Within revTPSS, tetragonal Mg2PdZn [#123] is found to have a volume of 16.3 Å³ per atom.
Within MACE-MPA-0 (machine-learned potential), Al3As2Sb [Imm2] (+1% uniaxial strain along [010]) is found to have a volume of 25.3 Å³ per atom.
Within GFN1-xTB (tight binding), rhombohedral ordered In0.5Ga0.25Al0.25As [#160] (-2.25% uniaxial strain along [0001]) is found to have a volume of 24.3 Å³ per atom.
Within PBEsol, monoclinic RuCoNi [#12] (+1.5% uniaxial strain along [010]) is found to have a volume of 11.5 Å³ per atom.
Within PBEsol+D3, MgZnBr4 [P2/m] is found to have a volume of 24.7 Å³ per atom.
tetragonal ordered AlP0.5As0.5 [#115] (-1.2% biaxial strain in the (001) plane) was studied in PBE, where its volume equals 21.9 Å³ per atom.
Within AM05, Ga2AlP2As [P3m1] (at 2 GPa) is found to have a volume of 20.9 Å³ per atom.
tetragonal Al3PAs2 [#119] (+0.75% uniaxial strain along [100]) was studied in PET-MAD-S 1.6+D3(BJ) (machine-learned potential), where its volume equals 21.9 Å³ per atom.